DFT results

When MoPd$_4$ intermetallic [I4/m] (+1% biaxial strain in the (001) plane) is calculated with PBEsol+DMFT, the maximum PM-phase persistent d-shell moment is 0.361 μB, the instantaneous d-shell moment (maximum over sites) is 1.904 μB and the quasiparticle mass enhancement is 1.227.
We ran PBEsol+DMFT on Fe2PtAl3 [P4/mmm] (+2% uniaxial strain along [100], other dimensions held) and found that its maximum PM-phase persistent d-shell moment is 0.441 μB, its instantaneous d-shell moment (maximum over sites) is 1.693 μB and its quasiparticle mass enhancement is 1.536.
When Sc$_3$VFe$_4$ intermetallic [R$\bar{3}$m] is calculated with PBEsol+DMFT, the maximum PM-phase persistent d-shell moment is 0.858 μB, the instantaneous d-shell moment (maximum over sites) is 1.978 μB and the quasiparticle mass enhancement is 1.766.
We ran PBEsol+DMFT on Ba$_2$IrRhTa$_2$F$_2$ [P$\bar{4}$m2] and found that its maximum PM-phase persistent d-shell moment is 0.015 μB, its instantaneous d-shell moment (maximum over sites) is 1.122 μB and its quasiparticle mass enhancement is 1.002.
We ran PBEsol+DMFT on BaMnSb2O8 [C2/m] and found that its maximum PM-phase persistent d-shell moment is 2.944 μB and its instantaneous d-shell moment (maximum over sites) is 3.143 μB.
We ran PBEsol+DMFT on NiVO4 [Imma] (+2.4% biaxial strain in the (001) plane, other dimensions held) and found that its maximum PM-phase persistent d-shell moment is 0.946 μB, its instantaneous d-shell moment (maximum over sites) is 1.428 μB and its quasiparticle mass enhancement is 3.990.
When V$_2$Co$_4$PtGeSi$_4$ [I4mm] is calculated with PBEsol+DMFT, the maximum PM-phase persistent d-shell moment is 0.383 μB, the instantaneous d-shell moment (maximum over sites) is 1.869 μB and the quasiparticle mass enhancement is 1.395.
When Cu2CoAl4 [P4/mmm] is calculated with PBEsol+DMFT, the maximum PM-phase persistent d-shell moment is 0.270 μB, the instantaneous d-shell moment (maximum over sites) is 1.335 μB and the quasiparticle mass enhancement is 1.314.